Simulation summary

| compound | space group | system | method | phonon-limited resistivity at 300 K [μΩ cm] |
|---|---|---|---|---|
| ZrNb2Si2 | P4/mbm | - | DFT-r2SCAN | 26 |
| Ti3C2As | P63/mmc | - | DFT-r2SCAN | 50 |
| Pd5Zn | P-62m | - | DFT-PBEsol | 23 |
| SrPt3Al2 | P6/mmm | in the LaPt3Al2 lattice | DFT-PBEsol | 10 |
| NbWSbP | Imm2 | in the NbWAsP lattice | DFT-r2SCAN | 19 |
| LaMgZn2Al2 | P-3m1 | - | DFT-PBEsol | 35 |
| BaYPt2 | P4/mmm | - | DFT-r2SCAN | 14 |
| CaCo2GeP | I4mm | - | DFT-PBEsol | 21 |
| Hf2TaIn | P4/mmm | - | DFT-PBEsol | 42 |
| ScAuAg | I4mm | - | DFT-r2SCAN | 10 |
| TiMo2Al2 | P4/mbm | - | DFT-PBEsol | 71 |
| Ti3NbSi2 | Cmmm | - | DFT-r2SCAN | 48 |